Computed values

Zr2Fe3Ge in P63/mmc, +2% uniaxial strain along [0001]; PBE; a-axis lattice constant: 4.993 Å; unit-cell edge length c: 8.355 Å; density: 7.780 g/cm³; mean nearest-neighbour (NN) spacing: 2.611 Å; minimum first-shell coordination distance d_min of Fe: 2.414 Å; maximum distance from Fe to its first-shell neighbors: 2.991 Å; vs observed: unstrained Zr2Fe3Ge (MgZn2 type, P63/mmc): a = 5.02, c = 8.169 Å